r2SCAN + SOC predicts that conduction electrons in orthorhombic AgInZrS4 (space group Imma, #74) (remark: The undoped crystal's own electrons and holes change the coefficient by 10 μV/K or more up to 10¹⁸ per cm³ at 900 K, and the second set's often at heavier doping and lower temperature too. Those values hang on the gap, and on giving electrons and holes the same relaxation time. r2SCAN usually makes a gap too narrow. HSE06 gives these bands a gap of 1.45 eV) has a thermoelectric power (TEP) at 900 K with doping of 1e+18 per cubic centimetre of -439 uV/K, a thermoelectric power (TEP) at 900 K with doping of 1e+19 per cubic centimetre of -370 uV/K, a thermoelectric power (TEP) at 900 K with doping of 1e+20 per cubic centimetre of -201 uV/K and a thermoelectric power (TEP) at 900 K with doping of 1e+21 per cubic centimetre of -111 uV/K.